First-principles data

HSE06 gives a freestanding sheet of Bi2SbGaTe6 an ionization potential of 5.42 eV.
r2SCAN+rVV10 gives Ni-site Fe in Pt7Ni in Fm-3m (1 in 4) a density of states within about 0.4 eV of the Fermi level of 1.130 states/eV per atom, a spin polarisation near the Fermi level of -24.37 %, a net spin moment of the cell of 13.11 μB and a largest spin moment on one atom of 3.590 μB.
HSE06 gives the (010) surface plane of La2PtGa in P21/m (8.6 Å film) a work function of 3.09 eV.
r2SCAN+D3(BJ) gives In6AlGaSe6S2 in P1 a volume of 27.5 Å³ per atom.